First-principles data

With r2SCAN, we obtain for In3Ga2As4Sb (space group R3m) (+1% biaxial strain in the (0001) plane) a lowest optical phonon at the zone centre (negative if imaginary) of 30.12 cm⁻¹.
Calculations on GaGeTe (space group C2/m) (+0.75% strain applied along the [100] axis) with rVV10 (remark: doubtful: it relaxed to a cell whose proportions differ from the given one's by over 8%) yield a volume of 29.3 Å³ per atom.
With r2SCAN, we obtain for GaAl5N6 (space group P3m1) (-2% strain applied along the [0001] axis) (remark: without LO-TO splitting) a highest zone-center phonon frequency of 901 cm⁻¹.
With TASK, we obtain for Rb2NaInCl6 (space group Fm-3m) an onset of strong absorption (10 per μm) of 5.890 eV, a reflectance at 589 nm of 4.944 %, a refractive index at 589 nm of 1.572, an extinction coefficient at 589 nm of 0.000, a refractive index at 193 nm of 1.574 and an extinction coefficient at 193 nm of 0.123.
Calculations on Ga3AlN3As (space group P3m1) with LDA yield a volume of 13.2 Å³ per atom.
Calculations on ordered K1.5Na0.5Se (space group P-4m2) (same cell size and shape as K3NaTe2) with r2SCAN+D4 yield a computed band gap of 2.05 eV.
Calculations on LaPdAg2 (space group R3m) with PBEsol yield a volume of 21.6 Å³ per atom.
With OFR2, we obtain for LiLuNiSn (space group F-43m) ((001)-plane biaxial strain: +2%, cell clamped out of plane) an energy relative to the unstrained cell of 8.760 meV/atom and a mean in-plane stress, positive in tension of 4.272 GPa.
Calculations on Fr6H2BrCl3 (space group Cm) (-3% biaxial strain in the (100) plane) with PET-MAD-S 1.6 (machine-learned potential) yield an energy relative to the unstrained cell of 4.306 meV/atom and a mean in-plane stress, positive in tension of -0.551 GPa.
With r2SCAN, we obtain for Cu2HfBr6 (space group R-3) a mean electronic relative permittivity of 4.632 and a long-wavelength refractive index (mean over directions) of 2.152.
With HSE06, we obtain for Cu2Sc2STe3 (space group C2) (+0.5% (100) biaxial strain) a volume of 23.7 Å³ per atom.
With PBEsol+SOC, we obtain for YInOSe2 (space group P4/nmm) a mean electron effective mass of 0.16 electron masses.
With MACE-MPA-0 (machine-learned potential), we obtain for ordered Cd0.5Zn0.5S (space group P3m1) (-1% (0001) biaxial strain) a volume of 22.8 Å³ per atom.
With PBEsol, we obtain for Hg2Zn3Se4Te (space group R3m) an elastic constant C44 of 15.42 GPa, a Poisson's ratio (Hill average) of 0.347, a longitudinal speed of sound in a polycrystal of 3.434 km/s, a transverse speed of sound in a polycrystal of 1.664 km/s and an elastic Debye temperature of 188.3 K.
Calculations on wurtzite InN (space group P63mc) with PBE0 yield a computed smallest direct gap of 1.372 eV. In the lab, InN (P63mc) shows a band gap of 0.69 eV (wurtzite, 298 K).
Calculations on ordered Ca0.25Sr0.75S (space group P4/mmm) with r2SCAN yield a density of 3.373 g/cm³, a mean distance to the nearest neighbour of 2.933 Å, a lattice constant a of 4.222 Å, a lattice constant c of 11.91 Å and a mean distance from the Ca site to its 6 nearest neighbours of 2.956 Å.